First-principles data

Crystal  Space group  Method  Result
tetragonal BaCrSb2  I4/mmm  LDA  density of electronic states g(E) within roughly 0.2 eV on either side of the Fermi level 0.755 states/eV per atom; maximum local spin moment 2.885 μ_B
tetragonal PbSrTi2O6  P4/mmm  PBE  cell volume per atom 12 Å3/atom